{"formula": "La2RuPt3P4", "sg": "P-4m2", "case": "scandium-on-lanthanum substitution (ScLa), 1 in 8", "xc": "DFT-r2SCAN", "substitution energy E_sub [eV]": 1.54}
{"formula": "BeHgS2", "sg": "P-4m2", "case": "aluminum-on-beryllium substitution (AlBe), 1 in 8", "xc": "DFT-r2SCAN", "substitution energy E_sub [eV]": 0.63}